compound & symmetry & functional & ρ [g cm⁻³] & energy relative to the most stable decomposition products [meV atom⁻¹] & E_coh [eV/atom] & electronic density of states at the Fermi level N(EF) [per eV per atom] \\
\hline
CaNi4P2 & P42/mnm & r²SCAN+rVV10 & 6.34 & 14 & 4.86 & 0.61 \\